formula, space group, theory, result
wurtz-stannite CdGeLi2O4 (010), -, r2SCAN meta-GGA, ionisation energy 6.45 eV
N4Pr3U, P2/c, r2SCAN+rVV10, bulk modulus K 158 GPa
O9PrTa3, P21/m, r2SCAN meta-GGA, bulk modulus K 145 GPa
HgBiAs, P3m1, r2SCAN meta-GGA, crystal density 9.18 g cm⁻³; energy relative to the most stable decomposition products 76 meV per atom; E_coh per atom 1.82 eV atom⁻¹; N(E_F) 0.23 per eV per atom